PBEsol ΔSCF on r2SCAN+rVV10 geometries run on Mo(110)-(2×1)-O (θ = 1/2, 3-fold hollow sites), surface Mo atom (bonded to H, O and 10 Mo; 1.2 Å below the adsorbate-free surface's top heavy atom) beside reacted EtSH (split into C2H5S (on Mo) and H (on Mo)), adsorption density 0.89 nm⁻² (remark: its lab check passed, but had no case like this; other products may be lower) finished: binding energy of the Mo 3d5/2 photoemission line (zero at the Fermi level, calibrated using one measured line) = 228.02 eV, molybdenum 3d5/2 core-electron binding energy shift (ΔCEBE) from the same level in the substrate = 0.12 eV